Computed values

## monoclinic Ba4AsSe2 (space group P2_1/m), neutral missing As atom, 28-atom supercell, referenced to the pure elements
HSE06 results
remark: doubtful: it includes the strain energy of another functional's geometry
E_f: 3.68 eV

## orthorhombic PBr5 (space group Pbcm), neutral O interstitial defect, supercell size: 48 atoms, chemical potential limit: Br-rich
LDA results
remark: doubtful: it includes the strain energy of another functional's geometry
E_f: 0.75 eV

## FeNbF6 (space group Fm-3m), neutral Fe vacancy, 32-atom cell, from the pure elements
r²SCAN results
remark: doubtful: the run may have ended in a false, metastable or unconverged electronic or spin state
E_f: -0.62 eV

## orthorhombic Sr2Ir5Ge4 (space group Fmmm), neutral missing Sr atom, 33-atom supercell, referenced to the pure elements
PBEsol results
E_f: 3.55 eV

## Zr2NiSi3 (space group Fmmm), neutral Zr vacancy (next to 2 Ni and 10 Si), 24-atom cell, from the pure elements
PBEsol results
E_f: 4.11 eV

## trigonal Ba3Sn2BiO9 (space group P-3m1), neutral missing Ba atom (site 2 of 2), 30-atom supercell, referenced to the pure elements
LDA results
remark: doubtful: it includes the strain energy of another functional's geometry
E_f: 8.38 eV

## rhombohedral La3LuO6 (space group R-3), neutral missing O atom (site 2 of 2), 40-atom supercell, referenced to the pure elements
r2SCAN+D4 results
E_f: 7.03 eV

## tetragonal ScRhIn5 (space group P4/mmm), neutral In antisite on the Sc site, 28-atom supercell, referenced to the pure elements
PBEsol results
E_f: 2.50 eV